Computed values

## galena (PbS) (Fm-3m)
SCAN+rVV10 results
calculated energy band gap: 0.5 eV
observed: band gap = 0.41 eV (bulk)

## vanadium molybdenum telluride (V$_2$MoTe$_6$) (C2/m)
rVV10 results
remark: without LO-TO splitting
highest optical phonon frequency at Γ: 300 cm^-1

## Zr3SiS (Cmcm)
PBEsol results
remark: without LO-TO splitting
highest optical phonon frequency at Γ: 484 cm^-1

## CdPbGe$_2$P$_4$ (I$\bar{4}$)
HSEsol results
average volume per atom: 23 Å3/atom

## platinum ditelluride (PtTe$_2$) (P$\bar{3}$m1), +0.5% uniaxial strain along [11-20]
PBEsol results
softest optical mode frequency at q = 0 (negative if unstable): 104.1 cm^-1

## scandium indium yttrium nitride (Sc$_2$In$_2$YN$_5$) (R3m)
TASK results
calculated energy band gap: 2.1 eV

## Zr-Mo-Rh compound Zr$_2$MoRh (Fm$\bar{3}$m)
HSE06 results
formation energy per atom: -0.5 eV atom⁻¹

## Ni-Cu-Al compound NiCuAl$_2$ (P3m1)
PBEsol results
incompressibility: 124 GPa

## niobium vanadium oxide (NbV$_3$O$_{10}$) (P1)
PBEsol results
isotropic shear modulus μ (Hill approximation): 7.64 GPa
polycrystalline Young's modulus (Hill): 19.30 GPa
max. Γ phonon freq. (computed cell): 1057 cm^-1
alloy formation enthalpy from the Cc parent compounds V$_2$O$_5$ and Nb$_2$O$_5$: 18.34 meV per atom
VRH Poisson's ratio: 0.263
longitudinal sound velocity v$_l$ (polycrystalline): 3.055 km/s

## Cd3Se2Te (Imm2)
r2SCAN results
average volume per atom: 31 Å3/atom

## CsLaTl2I6 (R3)
HSE06 results
softest optical mode frequency at q = 0 (negative if unstable): 20.71 cm^-1

## Pb$_5$SSe$_3$Te (I4mm)
PBEsol results
remark: doubtful: the gap is so narrow that the bands may be inverted
conduction-band effective mass: 0.53 mₑ